Simulation summary

r²SCAN run on C_O with added H near the a-HfO2/a-InGa3Zn2O8 interface, 6.8 Å from interface 2 on the amorphous InGa3Zn2O8 side (remark: one site in one model; one charge is only metastable; includes a wider rearrangement of the stack; an unsure charge correction; the same calculation in HSE06 missed its lab check) finished: transition level above valence band of amorphous InGa3Zn2O8 (+3/+2) = 2.94 eV
TASK run on N_O defect near the interface between amorphous Al2O3 and the amorphous InGa3Zn2O8 beneath it, z = 5.2 Å into a-Al2O3 (z = 0 at interface 1), bonding neighbors: 4 Al (remark: one site in one model; one charge is only metastable; includes a wider rearrangement of the stack; not converged with the cell's size; the same calculation in HSE06 missed its lab check) finished: transition level above valence band of amorphous InGa3Zn2O8 (+4/+3) = -0.01 eV